First-principles data

With HSE06 ΔSCF on r2SCAN+rVV10 geometries, we obtain for a C atom (in C12H33HfN4; bonded to 3 H and C; one of 4 alike) of reacted Hf(NEtMe)4 (turned into C12H33HfN4 (with H from the slab, on Hf and O)) on HfO2(-111) (monoclinic, hydroxylated, 2.3 terminal OH + 2.3 bridging OH + 2.3 H2O per nm²) (adsorbed at a surface density of 0.76 × 10¹⁴ per cm²) (remark: not checked against measurements; other products may be lower) a C 1s photoelectron peak shift on the binding-energy scale, taking C bonded to 3 H and one C in vapor-phase TEMAH as zero of -0.35 eV.